Relaxed structures from a DFT study of the Zn vacancy at the Zn core of the 30° Shockley partial in ZnSe (F-43m)

They can include metastable forms and reference structures, such as a clean host or a free molecule. Learned potentials proposed many of the starting structures, and made any amorphous part.

The defect in the dipole's cell (Se288Zn287, charge -2), relaxed in r2SCAN:
575
Lattice="21.4935 -19.6491 0.9503 20.2659 19.6491 -1.1305 0 0 16.0278" pbc="T T T"
Se 11.006 9.381 -0.537
Zn 27.245 10.253 -0.524
Se 27.238 12.686 -0.486
Se 15.692 6.113 -0.376
Zn 24.972 6.964 -0.416
Se 17.988 9.386 -0.377
Se 24.94 9.411 -0.431
Zn 13.327 10.196 -0.44
Zn 20.304 10.209 -0.376
Se 13.348 12.666 -0.442
Se 20.312 12.664 -0.357
Zn 15.674 13.476 -0.368
Zn 22.63 13.498 -0.389
Zn 22.741 3.678 -0.265
Se 22.67 6.131 -0.346
Zn 18.006 6.927 -0.342
Se 22.664 15.947 -0.322
Zn 18.058 16.765 -0.277
Se 20.444 2.855 -0.238
Se 25.232 -0.421 -0.053
Zn 20.624 0.406 -0.079
Zn 13.697 0.389 -0.03
Se 16.166 -3.694 0.148
Se 23.119 -3.683 0.097
Zn 18.455 -2.866 0.086
Zn 25.437 -2.87 0.11
Se 27.867 -6.943 0.248
Se 30.192 -3.615 0.215
Se 13.92 -6.973 0.329
Zn 30.187 -6.09 0.318
Zn 11.547 -2.867 0.288
Zn 9.293 -6.152 0.539
Se 9.274 -3.734 0.612
Se 37.221 -3.712 0.648
Zn 32.532 -2.885 0.555
Zn 4.723 -2.853 0.745
Se 32.765 -0.409 0.814
Se 39.661 -0.423 0.793
Zn 37.361 0.41 0.813
Se 4.803 -0.402 0.853
Zn 2.535 0.428 0.948
Zn 9.392 0.279 1.048
Se 37.568 2.86 1.044
Zn 5.119 3.678 1.19
Zn 33.057 3.752 1.16
Zn 30.702 0.655 1.268
Se 33.057 6.187 1.258
Se 9.818 2.763 1.365
Se 30.729 3.024 1.407
Zn 7.517 6.904 1.398
Zn 28.424 7.007 1.441
Se 12.166 6.047 1.537
Se 28.409 9.442 1.467
Zn 26.087 13.507 1.531
Zn 12.175 3.539 1.592
Zn 26.192 3.704 1.633
Se 26.134 6.152 1.589
Zn 14.48 6.889 1.614
Se 14.491 9.365 1.572
Se 21.467 9.394 1.626
Zn 16.81 10.189 1.622
Zn 23.778 10.224 1.579
Se 16.833 12.652 1.634
Se 23.773 12.669 1.606
Se 16.96 2.85 1.73
Se 19.189 6.122 1.668
Zn 21.498 6.942 1.654
Zn 19.155 13.48 1.651
Se 19.204 15.937 1.717
Zn 21.531 16.777 1.695
Se 23.908 2.861 1.754
Zn 19.26 3.666 1.752
Se 21.789 -0.417 1.946
Se 28.692 -0.411 1.936
Zn 17.154 0.398 1.921
Zn 24.078 0.416 1.928
Se 14.884 -0.427 1.975
Se 24.25 -16.766 2.103
Zn 19.619 -15.953 2.125
Se 19.632 -3.683 2.1
Se 26.643 -3.671 2.145
Zn 14.976 -2.872 2.14
Zn 21.936 -2.869 2.086
Se 19.697 -13.498 2.204
Se 26.659 -13.502 2.223
Zn 22.018 -12.675 2.186
Se 22.041 -10.216 2.209
Zn 17.408 -9.398 2.246
Zn 24.364 -9.404 2.225
Se 17.385 -6.953 2.228
Se 24.357 -6.943 2.192
Zn 19.69 -6.133 2.179
Zn 26.68 -6.136 2.233
Zn 28.976 -2.867 2.178
Zn 15.103 -12.662 2.282
Se 29.018 -10.258 2.316
Se 15.101 -10.222 2.325
Se 31.349 -6.949 2.346
Zn 12.75 -6.142 2.333
Se 12.706 -3.72 2.285
Zn 31.337 -9.43 2.4
Zn 10.46 -9.399 2.476
Se 10.446 -6.971 2.527
Zn 33.682 -6.165 2.509
Se 33.724 -3.693 2.568
Zn 8.134 -2.827 2.626
Se 5.828 -3.711 2.732
Zn 36.07 -2.896 2.656
Se 36.218 -0.432 2.829
Zn 40.837 0.416 2.803
Zn 33.956 0.454 2.83
Se 1.366 -0.412 2.939
Zn 6.015 0.368 2.863
Se 8.225 -0.467 2.975
Zn 36.453 3.701 3.06
Se 6.263 2.842 3.194
Se 34.135 2.882 3.169
Zn 31.91 7.003 3.277
Zn 8.663 3.508 3.381
Zn 29.571 3.795 3.434
Se 8.671 6.036 3.406
Se 29.59 6.216 3.442
Zn 10.988 6.882 3.517
Se 11.002 9.37 3.468
Zn 27.246 10.249 3.482
Se 27.238 12.682 3.52
Se 13.436 2.8 3.636
Se 15.689 6.106 3.628
Zn 24.969 6.964 3.595
Se 17.986 9.384 3.628
Se 24.94 9.409 3.578
Zn 13.324 10.185 3.566
Zn 20.302 10.208 3.63
Se 13.349 12.657 3.568
Se 20.311 12.663 3.649
Zn 15.677 13.467 3.639
Zn 22.629 13.498 3.618
Se 27.337 2.885 3.672
Zn 15.731 3.639 3.707
Zn 22.741 3.682 3.747
Se 22.668 6.132 3.663
Zn 18.002 6.924 3.663
Se 22.663 15.947 3.687
Zn 18.062 16.761 3.729
Se 20.446 2.855 3.772
Se 11.446 -0.512 3.862
Se 18.33 -0.417 3.945
Zn 20.617 0.406 3.934
Zn 27.516 0.458 3.91
Se 25.256 -0.421 3.953
Zn 13.655 0.324 3.983
Se 20.762 -16.778 4.12
Zn 23.096 -15.95 4.107
Se 23.125 -3.681 4.105
Zn 18.449 -2.866 4.093
Zn 25.441 -2.878 4.127
Se 23.169 -13.49 4.187
Zn 18.553 -12.673 4.215
Zn 25.502 -12.681 4.219
Se 18.566 -10.221 4.245
Se 25.528 -10.215 4.235
Zn 20.88 -9.402 4.213
Se 20.864 -6.948 4.186
Zn 16.211 -6.131 4.232
Zn 23.179 -6.137 4.187
Se 16.158 -3.689 4.152
Se 30.202 -3.624 4.243
Se 16.239 -13.499 4.277
Zn 13.938 -9.403 4.336
Zn 27.86 -9.414 4.301
Se 13.915 -6.968 4.331
Se 27.864 -6.939 4.255
Zn 30.19 -6.115 4.332
Zn 11.564 -2.848 4.327
Se 11.626 -10.214 4.463
Zn 9.288 -6.139 4.55
Se 9.272 -3.727 4.61
Zn 32.553 -2.906 4.576
Se 37.223 -3.719 4.658
Zn 4.721 -2.854 4.755
Se 32.775 -0.418 4.849
Se 39.679 -0.426 4.801
Zn 37.392 0.413 4.845
Se 4.801 -0.403 4.873
Zn 2.533 0.426 4.955
Se 37.573 2.863 5.056
Zn 5.106 3.681 5.182
Zn 33.074 3.776 5.203
Se 33.061 6.2 5.274
Zn 30.746 0.657 5.412
Se 9.899 2.769 5.439
Zn 7.511 6.916 5.375
Se 30.747 3.025 5.453
Se 12.184 6.091 5.543
Zn 28.425 7.007 5.463
Se 28.41 9.439 5.474
Zn 26.093 13.512 5.536
Zn 12.207 3.609 5.59
Se 26.136 6.151 5.598
Zn 14.501 6.907 5.619
Se 14.497 9.377 5.58
Se 21.467 9.397 5.633
Zn 16.816 10.193 5.629
Zn 23.779 10.228 5.587
Se 16.836 12.654 5.643
Se 23.777 12.674 5.612
Se 16.955 2.851 5.734
Zn 26.185 3.709 5.68
Se 19.187 6.123 5.675
Zn 21.495 6.944 5.664
Zn 19.157 13.48 5.658
Se 19.204 15.936 5.725
Zn 21.529 16.778 5.702
Zn 10.274 0.28 5.768
Se 23.909 2.856 5.763
Zn 19.257 3.667 5.76
Zn 17.157 0.401 5.937
Zn 24.088 0.41 5.944
Se 14.888 -0.43 5.994
Se 21.798 -0.417 5.952
Se 28.708 -0.407 5.963
Se 24.242 -16.766 6.108
Zn 19.627 -15.95 6.133
Se 19.634 -3.682 6.104
Zn 21.939 -2.869 6.096
Se 19.698 -13.496 6.212
Se 26.655 -13.499 6.224
Zn 22.02 -12.674 6.195
Se 22.042 -10.215 6.217
Zn 24.365 -9.404 6.235
Se 17.385 -6.95 6.233
Se 24.358 -6.943 6.201
Zn 19.691 -6.132 6.186
Zn 26.682 -6.141 6.249
Se 26.644 -3.672 6.159
Zn 14.985 -2.872 6.159
Zn 28.974 -2.885 6.213
Zn 15.113 -12.655 6.295
Se 29.016 -10.251 6.315
Se 15.101 -10.217 6.331
Zn 17.41 -9.396 6.253
Zn 12.753 -6.158 6.349
Se 12.718 -3.736 6.303
Zn 31.34 -9.437 6.408
Se 31.352 -6.953 6.358
Zn 10.462 -9.406 6.484
Se 10.447 -6.979 6.53
Zn 33.686 -6.171 6.521
Se 33.729 -3.699 6.585
Zn 8.164 -2.859 6.644
Se 5.842 -3.7 6.739
Zn 36.077 -2.899 6.67
Se 36.231 -0.434 6.84
Zn 40.845 0.419 6.816
Se 1.368 -0.412 6.947
Se 8.213 -0.438 6.903
Zn 5.979 0.442 6.871
Zn 33.973 0.457 6.895
Zn 36.461 3.706 7.078
Se 6.273 2.885 7.19
Se 34.144 2.887 7.191
Zn 31.912 7.003 7.308
Zn 8.671 3.625 7.369
Se 8.665 6.105 7.4
Zn 29.58 3.793 7.509
Se 29.592 6.215 7.457
Zn 10.999 6.894 7.532
Se 11.005 9.38 7.48
Zn 27.245 10.25 7.49
Se 27.237 12.683 7.526
Se 13.446 2.83 7.641
Se 15.691 6.113 7.638
Zn 24.97 6.963 7.609
Se 17.986 9.387 7.637
Se 24.94 9.408 7.583
Zn 13.327 10.19 7.577
Zn 20.302 10.21 7.639
Se 13.351 12.659 7.581
Zn 15.678 13.468 7.649
Zn 22.629 13.499 7.625
Se 27.344 2.879 7.692
Zn 15.751 3.651 7.72
Se 22.669 6.13 7.669
Zn 18.004 6.928 7.673
Se 20.311 12.664 7.657
Se 22.662 15.948 7.692
Zn 18.063 16.762 7.739
Se 20.448 2.855 7.777
Zn 22.744 3.679 7.763
Se 11.452 -0.466 7.938
Zn 20.633 0.406 7.948
Se 18.345 -0.416 7.952
Se 25.266 -0.42 7.966
Zn 13.696 0.389 7.984
Zn 27.532 0.453 7.981
Se 20.764 -16.775 8.13
Zn 23.098 -15.948 8.118
Se 23.127 -3.678 8.113
Zn 18.457 -2.865 8.102
Se 23.173 -13.488 8.195
Zn 18.555 -12.671 8.225
Zn 25.508 -12.684 8.229
Se 25.531 -10.216 8.244
Zn 20.881 -9.399 8.221
Se 20.864 -6.945 8.193
Zn 16.216 -6.135 8.241
Zn 23.179 -6.134 8.197
Se 16.168 -3.693 8.162
Zn 25.446 -2.875 8.152
Se 16.241 -13.495 8.288
Se 18.566 -10.219 8.252
Zn 13.94 -9.407 8.349
Zn 27.864 -9.421 8.314
Se 13.92 -6.974 8.343
Se 27.867 -6.943 8.267
Zn 30.191 -6.11 8.346
Se 30.204 -3.622 8.259
Zn 11.546 -2.868 8.301
Se 11.626 -10.213 8.474
Zn 9.292 -6.154 8.552
Se 9.273 -3.735 8.625
Zn 32.558 -2.886 8.596
Se 37.227 -3.721 8.668
Zn 4.721 -2.853 8.758
Se 39.689 -0.426 8.809
Se 4.802 -0.402 8.866
Se 32.789 -0.419 8.872
Zn 37.403 0.417 8.86
Zn 2.534 0.428 8.962
Zn 9.391 0.279 9.061
Se 37.575 2.866 9.071
Zn 5.119 3.678 9.204
Zn 33.077 3.755 9.252
Se 33.064 6.191 9.291
Se 9.817 2.762 9.379
Zn 7.517 6.904 9.412
Se 30.752 3.032 9.502
Zn 28.423 7.009 9.481
Se 28.409 9.444 9.479
Zn 26.086 13.507 9.544
Zn 30.788 0.659 9.561
Zn 12.174 3.539 9.606
Se 12.165 6.047 9.551
Se 26.136 6.146 9.605
Zn 14.48 6.888 9.629
Se 14.491 9.363 9.589
Se 21.467 9.395 9.639
Zn 16.81 10.188 9.638
Zn 23.778 10.224 9.594
Se 23.773 12.669 9.619
Se 16.959 2.851 9.743
Zn 26.201 3.699 9.719
Se 19.189 6.123 9.682
Zn 21.497 6.943 9.672
Se 16.834 12.65 9.653
Zn 19.155 13.479 9.666
Se 19.205 15.935 9.735
Zn 21.53 16.777 9.711
Se 23.915 2.855 9.772
Zn 19.26 3.667 9.768
Zn 17.154 0.399 9.935
Se 14.884 -0.426 9.988
Se 21.817 -0.413 9.964
Se 28.72 -0.399 10.002
Zn 24.119 0.409 9.98
Se 24.249 -16.766 10.116
Zn 19.625 -15.95 10.144
Se 19.637 -3.679 10.113
Zn 21.942 -2.864 10.106
Se 19.7 -13.495 10.22
Se 26.659 -13.502 10.237
Zn 22.021 -12.672 10.201
Se 22.043 -10.214 10.224
Zn 24.366 -9.4 10.242
Se 17.388 -6.949 10.243
Se 24.359 -6.94 10.207
Zn 19.693 -6.129 10.195
Se 26.651 -3.665 10.171
Zn 14.976 -2.871 10.154
Zn 28.991 -2.869 10.249
Zn 15.11 -12.657 10.311
Se 29.018 -10.258 10.331
Se 15.104 -10.218 10.342
Zn 17.411 -9.395 10.263
Zn 12.75 -6.142 10.349
Zn 26.682 -6.129 10.258
Se 12.706 -3.72 10.299
Zn 31.336 -9.426 10.419
Se 31.348 -6.947 10.372
Zn 10.46 -9.398 10.494
Se 10.446 -6.97 10.539
Zn 33.68 -6.158 10.531
Se 33.727 -3.699 10.598
Zn 8.133 -2.828 10.639
Se 5.827 -3.711 10.745
Zn 36.067 -2.896 10.677
Se 36.255 -0.44 10.841
Zn 40.846 0.416 10.829
Zn 6.013 0.368 10.877
Se 8.224 -0.467 10.988
Se 1.373 -0.413 10.956
Zn 33.979 0.393 11.015
Zn 36.435 3.699 11.095
Se 6.262 2.842 11.207
Se 34.148 2.869 11.226
Zn 31.902 7.009 11.317
Zn 8.662 3.509 11.395
Se 8.671 6.036 11.42
Se 29.589 6.223 11.463
Zn 10.987 6.883 11.532
Se 11.002 9.371 11.483
Zn 27.245 10.252 11.496
Se 27.237 12.685 11.532
Se 13.435 2.8 11.649
Zn 29.628 3.795 11.632
Se 15.689 6.106 11.642
Zn 24.972 6.964 11.615
Se 17.986 9.384 11.644
Se 24.94 9.41 11.589
Zn 13.323 10.188 11.582
Zn 20.302 10.209 11.645
Se 13.349 12.657 11.586
Zn 22.629 13.498 11.632
Se 27.364 2.87 11.703
Zn 15.731 3.64 11.72
Se 22.669 6.13 11.675
Zn 18.002 6.924 11.677
Se 20.311 12.663 11.665
Zn 15.673 13.472 11.656
Se 22.663 15.947 11.702
Zn 18.056 16.761 11.747
Se 20.447 2.855 11.783
Zn 22.745 3.678 11.766
Se 11.445 -0.511 11.875
Zn 20.621 0.405 11.943
Se 18.333 -0.416 11.955
Se 25.325 -0.4 11.984
Zn 13.654 0.325 11.995
Se 20.766 -16.777 12.137
Zn 23.098 -15.95 12.122
Se 23.131 -3.674 12.118
Zn 18.451 -2.865 12.106
Zn 27.656 0.437 12.125
Se 23.171 -13.489 12.201
Zn 18.555 -12.671 12.233
Zn 25.504 -12.679 12.234
Se 25.531 -10.212 12.249
Zn 20.882 -9.398 12.229
Se 20.868 -6.944 12.201
Zn 16.213 -6.129 12.247
Zn 23.183 -6.129 12.204
Se 16.159 -3.687 12.165
Zn 25.447 -2.852 12.16
Se 16.246 -13.498 12.297
Se 18.569 -10.219 12.26
Zn 27.862 -9.405 12.316
Se 13.917 -6.964 12.346
Se 27.87 -6.934 12.271
Se 30.217 -3.599 12.278
Zn 11.564 -2.847 12.34
Zn 13.939 -9.399 12.354
Zn 30.187 -6.064 12.352
Se 11.627 -10.205 12.478
Zn 9.288 -6.138 12.564
Se 9.272 -3.725 12.623
Zn 32.589 -2.727 12.582
Se 37.221 -3.719 12.68
Zn 4.721 -2.854 12.769
Se 39.684 -0.428 12.822
Se 32.552 -0.325 12.791
Se 4.803 -0.403 12.889
Zn 37.39 0.4 12.876
Zn 2.534 0.426 12.974
Se 37.581 2.856 13.075
Zn 5.107 3.682 13.196
Zn 32.924 3.754 13.234
Se 33.06 6.194 13.29
Zn 7.511 6.919 13.388
Se 9.899 2.769 13.452
Se 30.752 2.796 13.463
Zn 28.427 7.019 13.478
Se 28.407 9.452 13.488
Zn 26.094 13.513 13.55
Zn 12.207 3.609 13.604
Se 12.184 6.091 13.557
Se 26.137 6.151 13.609
Zn 14.501 6.908 13.633
Se 14.498 9.377 13.595
Se 21.469 9.396 13.647
Zn 16.817 10.194 13.644
Zn 23.781 10.228 13.6
Se 23.779 12.675 13.626
Se 16.955 2.851 13.747
Zn 26.201 3.698 13.692
Se 19.188 6.123 13.689
Zn 21.497 6.943 13.676
Se 16.836 12.655 13.659
Zn 19.157 13.48 13.673
Se 19.204 15.936 13.741
Zn 21.528 16.778 13.717
Zn 10.275 0.28 13.782
Se 23.91 2.856 13.774
Zn 19.257 3.667 13.771
Zn 17.155 0.401 13.946
Zn 24.09 0.405 13.937
Se 14.887 -0.429 14.006
Se 21.794 -0.417 13.959
Se 28.943 -0.302 14.047
Se 24.243 -16.766 14.124
Se 19.632 -3.682 14.117
Zn 21.937 -2.867 14.106
Zn 19.624 -15.952 14.151
Se 19.701 -13.497 14.227
Se 26.656 -13.499 14.238
Zn 22.021 -12.674 14.209
Se 22.044 -10.215 14.231
Zn 24.366 -9.401 14.248
Se 17.385 -6.951 14.247
Se 24.36 -6.941 14.214
Zn 19.691 -6.131 14.2
Se 26.649 -3.666 14.17
Zn 14.986 -2.871 14.172
Zn 28.937 -2.706 14.188
Zn 15.1 -12.662 14.31
Se 15.102 -10.218 14.345
Se 29.018 -10.25 14.328
Zn 17.408 -9.396 14.267
Zn 26.684 -6.123 14.258
Se 12.718 -3.733 14.317
Zn 31.339 -9.425 14.42
Se 31.35 -6.947 14.367
Zn 12.753 -6.155 14.363
Zn 10.461 -9.401 14.499
Se 10.447 -6.973 14.543
Zn 33.676 -6.142 14.526
Se 33.721 -3.68 14.583
Zn 8.165 -2.859 14.658
Zn 36.056 -2.875 14.68
Zn 33.836 0.427 14.715
Se 5.843 -3.7 14.753
Se 36.165 -0.416 14.839
Zn 40.841 0.416 14.835
Se 8.214 -0.438 14.917
Zn 5.98 0.443 14.886
Se 1.366 -0.413 14.965
Zn 36.426 3.691 15.078
Se 6.274 2.885 15.205
Se 34.132 2.861 15.177
Zn 29.625 3.774 15.328
Zn 31.895 7.004 15.297
Zn 8.672 3.626 15.383
Se 8.665 6.106 15.414
Se 29.585 6.212 15.462
Zn 11 6.895 15.545
Se 13.447 2.831 15.655
Se 27.358 2.876 15.692
Zn 15.752 3.65 15.734
Zn 27.51 0.401 15.815
Se 11.454 -0.465 15.953
Se 18.338 -0.418 15.963
Se 20.767 -16.778 16.146
Zn 23.098 -15.949 16.133
Se 23.173 -13.489 16.209
Zn 18.548 -12.676 16.236
Zn 25.508 -12.684 16.243
Zn 20.878 -9.402 16.234
Se 20.861 -6.949 16.207
Zn 23.176 -6.136 16.207
Se 16.239 -13.504 16.298
Se 18.565 -10.223 16.265
Se 25.531 -10.217 16.257
Zn 27.864 -9.419 16.325
Zn 16.215 -6.135 16.253
Zn 13.938 -9.407 16.359
Se 11.625 -10.209 16.487
